At the r2SCAN molecular dynamics level, a lattice Si atom given an initial recoil energy in Si (elemental silicon) (Fd-3m) (primary knock-on atom with 4 bonds to Si, directed along [-0.6 1 -0.49], 18° from head-on with a bonded neighbor, aimed 0.7 Å wide of the Si atom 2.2 Å ahead, 144-atom system at 0 K) shows a highest kinetic energy reached by any atom except the primary knock-on atom after a recoil of 6.91 eV of 3.6 eV, a highest kinetic energy reached by any atom except the primary knock-on atom after a recoil of 8.29 eV of 4.3 eV, a highest kinetic energy reached by any atom except the primary knock-on atom after a recoil of 9.95 eV of 5.2 eV, a highest kinetic energy reached by any atom except the primary knock-on atom after a recoil of 11.9 eV of 6.4 eV, a highest kinetic energy reached by any atom except the primary knock-on atom after a recoil of 13.1 eV of 7.1 eV and a highest kinetic energy reached by any atom except the primary knock-on atom after a recoil of 14.3 eV of 7.8 eV.
According to r2SCAN molecular dynamics, a recoiling C atom in SiC (F-43m) (bonded to 4 Si, 184-atom cell at 0 K, kicked about 3° off [110], 33° from pointing at a bonded neighbour, on a line that passes 0.2 Å from the C atom 3.1 Å ahead) has a highest kinetic energy reached by any atom except the primary knock-on atom after a recoil of 27.1 eV of 4.4 eV and a highest kinetic energy reached by any atom except the primary knock-on atom after a recoil of 29.7 eV of 4.6 eV.
According to r2SCAN molecular dynamics, a lattice N atom given an initial recoil energy in Si<sub>3</sub>N<sub>4</sub> (trisilicon tetranitride) (β-Si<sub>3</sub>N<sub>4</sub>-type cell of 182 atoms at 0 K, struck atom on a triad axis and bound to 3 Si atoms, momentum transfer ∥ [0.03 -0.27 0.24 1], 41° from the direction toward a bonded atom, along a line at a perpendicular distance of 0.9 Å from the N atom 2.7 Å in front) has a highest kinetic energy reached by any atom except the primary knock-on atom after a recoil of 11.9 eV of 1.5 eV, a highest kinetic energy reached by any atom except the primary knock-on atom after a recoil of 14.3 eV of 2.9 eV, a highest kinetic energy reached by any atom except the primary knock-on atom after a recoil of 15.7 eV of 1.9 eV and a highest kinetic energy reached by any atom except the primary knock-on atom after a recoil of 17.2 eV of 2.0 eV.
According to r2SCAN molecular dynamics, a lattice O atom given an initial recoil energy in Al<sub>2</sub>O<sub>3</sub> (aluminium oxide) (corundum phase, 190 atoms, 0 K, recoil atom 4-fold coordinated by Al, initial velocity at ≈3° to one of its bonds (toward the partner atom), 3° to the vector toward a coordinating atom and 120° to the c direction, along a line passing 0.1 Å from the Al atom 1.9 Å in front) has a highest kinetic energy reached by any atom except the primary knock-on atom after a recoil of 11.9 eV of 6.2 eV, a highest kinetic energy reached by any atom except the primary knock-on atom after a recoil of 20.6 eV of 12.3 eV, a highest kinetic energy reached by any atom except the primary knock-on atom after a recoil of 24.8 eV of 15.4 eV, a highest kinetic energy reached by any atom except the primary knock-on atom after a recoil of 29.7 eV of 19.1 eV, a highest kinetic energy reached by any atom except the primary knock-on atom after a recoil of 35.7 eV of 23.9 eV and a highest kinetic energy reached by any atom except the primary knock-on atom after a recoil of 39.1 eV of 26.3 eV.